DFT results

Compound & Space group & System & Theory & Remark & Result \\
\hline
ZrNI & R-3m & electrons & HSE06 + SOC & - & Seebeck coefficient at 600 K and a carrier concentration of 1e+18 cm⁻³ -636 uV/K; Seebeck coefficient at 600 K and a carrier concentration of 1e+19 cm⁻³ -438 uV/K; Seebeck coefficient at 600 K and a carrier concentration of 1e+20 cm⁻³ -240 uV/K; Seebeck coefficient at 600 K and a carrier concentration of 1e+21 cm⁻³ -60 uV/K \\
NaH$_2$AsO$_4$·H$_2$O & P2$_1$/m & hole carriers & HSE06 + SOC & The holes are so heavy that they may hop rather than move in bands, which the calculation assumes & Seebeck coefficient at 600 K and a carrier concentration of 1e+18 cm⁻³ 837 uV/K; Seebeck coefficient at 600 K and a carrier concentration of 1e+19 cm⁻³ 639 uV/K; Seebeck coefficient at 600 K and a carrier concentration of 1e+20 cm⁻³ 441 uV/K; Seebeck coefficient at 600 K and a carrier concentration of 1e+21 cm⁻³ 242 uV/K \\
BeSe$_4$Zn$_3$ & I-42m & CB electrons & HSE06 + SOC & - & Seebeck coefficient at 600 K and a carrier concentration of 1e+18 cm⁻³ -352 uV/K; Seebeck coefficient at 600 K and a carrier concentration of 1e+19 cm⁻³ -169 uV/K; Seebeck coefficient at 600 K and a carrier concentration of 1e+20 cm⁻³ -51 uV/K \\
Au$_2$BaSe$_2$ & I4$_1$/amd & hole carriers & HSE06 + SOC & - & Seebeck coefficient at 600 K and a carrier concentration of 1e+18 cm⁻³ 646 uV/K; Seebeck coefficient at 600 K and a carrier concentration of 1e+19 cm⁻³ 448 uV/K; Seebeck coefficient at 600 K and a carrier concentration of 1e+20 cm⁻³ 254 uV/K; Seebeck coefficient at 600 K and a carrier concentration of 1e+21 cm⁻³ 86 uV/K \\
AsBaMgPSr & Cmc2$_1$ & CB electrons & r2SCAN + SOC & - & Seebeck coefficient at 600 K and a carrier concentration of 1e+18 cm⁻³ -497 uV/K; Seebeck coefficient at 600 K and a carrier concentration of 1e+19 cm⁻³ -302 uV/K; Seebeck coefficient at 600 K and a carrier concentration of 1e+20 cm⁻³ -130 uV/K; Seebeck coefficient at 600 K and a carrier concentration of 1e+21 cm⁻³ -60 uV/K \\
caesium carbonate (Cs$_2$CO$_3$) & Pnma & CB electrons & HSE06 + SOC & - & Seebeck coefficient at 600 K and a carrier concentration of 1e+18 cm⁻³ -510 uV/K; Seebeck coefficient at 600 K and a carrier concentration of 1e+19 cm⁻³ -314 uV/K; Seebeck coefficient at 600 K and a carrier concentration of 1e+20 cm⁻³ -137 uV/K \\
AlGaMgSe$_2$Te$_2$ & P1 & CB electrons & r2SCAN + SOC & - & Seebeck coefficient at 600 K and a carrier concentration of 1e+18 cm⁻³ -518 uV/K; Seebeck coefficient at 600 K and a carrier concentration of 1e+19 cm⁻³ -325 uV/K; Seebeck coefficient at 600 K and a carrier concentration of 1e+20 cm⁻³ -171 uV/K; Seebeck coefficient at 600 K and a carrier concentration of 1e+21 cm⁻³ -72 uV/K \\
B$_4$O$_{11}$Sc$_2$Sr$_2$ & P-1 & CB electrons & HSE06 + SOC & The electrons are so heavy that they may hop rather than move in bands, which the calculation assumes & Seebeck coefficient at 600 K and a carrier concentration of 1e+18 cm⁻³ -799 uV/K; Seebeck coefficient at 600 K and a carrier concentration of 1e+19 cm⁻³ -600 uV/K; Seebeck coefficient at 600 K and a carrier concentration of 1e+20 cm⁻³ -402 uV/K; Seebeck coefficient at 600 K and a carrier concentration of 1e+21 cm⁻³ -207 uV/K \\
B$_3$InO$_6$ & C2 & CB electrons & r2SCAN + SOC & - & Seebeck coefficient at 600 K and a carrier concentration of 1e+18 cm⁻³ -521 uV/K; Seebeck coefficient at 600 K and a carrier concentration of 1e+19 cm⁻³ -325 uV/K; Seebeck coefficient at 600 K and a carrier concentration of 1e+20 cm⁻³ -145 uV/K \\
HoSe$_2$Tl & R-3m & hole carriers & HSE06 & - & Seebeck coefficient at 600 K and a carrier concentration of 1e+18 cm⁻³ 424 uV/K; Seebeck coefficient at 600 K and a carrier concentration of 1e+19 cm⁻³ 232 uV/K; Seebeck coefficient at 600 K and a carrier concentration of 1e+20 cm⁻³ 84 uV/K \\
BBe$_2$HO$_4$ & Pbca & CB electrons & r2SCAN + SOC & - & Seebeck coefficient at 600 K and a carrier concentration of 1e+18 cm⁻³ -505 uV/K; Seebeck coefficient at 600 K and a carrier concentration of 1e+19 cm⁻³ -308 uV/K; Seebeck coefficient at 600 K and a carrier concentration of 1e+20 cm⁻³ -134 uV/K \\
pyrochlore lanthanum dititanate & - & hole carriers & r2SCAN + SOC & - & Seebeck coefficient at 600 K and a carrier concentration of 1e+18 cm⁻³ 767 uV/K; Seebeck coefficient at 600 K and a carrier concentration of 1e+19 cm⁻³ 569 uV/K; Seebeck coefficient at 600 K and a carrier concentration of 1e+20 cm⁻³ 373 uV/K; Seebeck coefficient at 600 K and a carrier concentration of 1e+21 cm⁻³ 186 uV/K \\
zirconium trisulfide (ZrS$_3$) & Cmcm & hole carriers & HSE06 + SOC & - & Seebeck coefficient at 600 K and a carrier concentration of 1e+18 cm⁻³ 700 uV/K; Seebeck coefficient at 600 K and a carrier concentration of 1e+19 cm⁻³ 502 uV/K; Seebeck coefficient at 600 K and a carrier concentration of 1e+20 cm⁻³ 312 uV/K; Seebeck coefficient at 600 K and a carrier concentration of 1e+21 cm⁻³ 152 uV/K \\
magnesium plumbide (Mg$_2$Pb) & Fm-3m & hole carriers & r2SCAN + SOC & The undoped crystal's own electrons and holes change the coefficient by 10 μV/K or more up to 10²⁰ per cm³ at 300 K, up to 10²⁰ at 600 K and up to 10²⁰ at 900 K, and the second set's often at heavier doping and lower temperature too. Those values, of which some even have their sign reversed, hang on the overlap, and on giving electrons and holes the same relaxation time. r2SCAN can close a real gap. HSE06 gives these bands no gap & Seebeck coefficient at 600 K and a carrier concentration of 1e+18 cm⁻³ -75 uV/K; Seebeck coefficient at 600 K and a carrier concentration of 1e+19 cm⁻³ -71 uV/K; Seebeck coefficient at 600 K and a carrier concentration of 1e+20 cm⁻³ -22 uV/K; Seebeck coefficient at 600 K and a carrier concentration of 1e+21 cm⁻³ 41 uV/K \\
NaGaH3BP2O10 & C2/c & electrons & r2SCAN + SOC & - & Seebeck coefficient at 600 K and a carrier concentration of 1e+18 cm⁻³ -499 uV/K; Seebeck coefficient at 600 K and a carrier concentration of 1e+19 cm⁻³ -304 uV/K; Seebeck coefficient at 600 K and a carrier concentration of 1e+20 cm⁻³ -129 uV/K \\
ordered Sn$_{0.75}$Ge$_{0.25}$Te & R3m & CB electrons & HSE06 + SOC & - & Seebeck coefficient at 600 K and a carrier concentration of 1e+18 cm⁻³ -29 uV/K; Seebeck coefficient at 600 K and a carrier concentration of 1e+19 cm⁻³ -240 uV/K; Seebeck coefficient at 600 K and a carrier concentration of 1e+20 cm⁻³ -150 uV/K; Seebeck coefficient at 600 K and a carrier concentration of 1e+21 cm⁻³ -91 uV/K \\